[hybrid DFT (HSE06)] beta-Ga2O3 in C2/m, Ge on Ga's site next to N on O's site, charge +1, spin 1/2, on the Ga site with 4 O at a mean 1.84 Å and the O site with 3 Ga at a mean 1.87 Å, about C1 symmetry, nucleus: O with 3 Ga at 1.84 to 1.94 Å, 2.93 Å from the atom with the most spin: local p-channel spin population (PAW-sphere projection) = 0.023 electrons